crystal & symmetry & case & method & remark & Fermi contact term for ⁶⁹Ga [MHz] & ⁶⁹Ga anisotropic hyperfine parameter b (A∥ = a + 2b) [MHz] \\
\hline
beta-Ga2O3 & C2/m & C on O's site next to interstitial H, charge 0, spin 1/2, on the O site with 3 Ga at a mean 1.91 Å, about Cs symmetry, nucleus: Ga with 3 O at 1.84 to 1.88 Å and 1 C at 1.91 Å, 1.91 Å from the atom with the most spin & r2SCAN on HSE06 geometries & this charge is never the stable one; the isotropic part lacks core polarization; in a test radical the isotropic part was over 25% off the all-electron value & -150 & 3.53 \\
GaN & - & Mg-vacancy pair (Mg$_{Ga}$–V$_{N}$), charge +1, spin 1/2, about Cs symmetry, nucleus: Ga with 4 N at 1.93 to 2.00 Å, 6.25 Å from the atom with the most spin & DD-PBE0 on HSE06 geometries & this charge is never the stable one; rough, as it's sensitive to the k-mesh; the isotropic part lacks core polarization & 26.0 & 1.40 \\